DFT results

crystal, symmetry, functional, result
PaH2Te, Pmmn, r²SCAN, resistivity times mean free path along worst axis 766 ×10⁻¹⁶ Ω m²; spin polarisation of current 100 %
tetragonal Ti5Au2Al, I4/mmm, r²SCAN, resistivity times mean free path along worst axis 43.3 ×10⁻¹⁶ Ω m²